First-principles data

Ge_Ti in a-Ti42Si8N50, unweighted average over sites by PBEsol on r2SCAN geometries (remark: not checked against measurements; a learned potential made the glass; some hops don't start from their lowest state; sites were chosen for an easy hop of the host's atom) → dopant–vacancy pair binding energy, adjacent Ti vacancy, positive if attractive 0.41 eV
Ru_Ti in a-Ti47N33O20, unweighted average over sites by PBEsol on r2SCAN geometries (remark: not checked against measurements; a learned potential made the glass; sites were chosen for an easy hop of the host's atom) → dopant–vacancy pair binding energy, adjacent Ti vacancy, positive if attractive -0.26 eV, Ea(vacancy hop) − Ea(Ti self-hop), from barrier difference minus vacancy binding 0.12 eV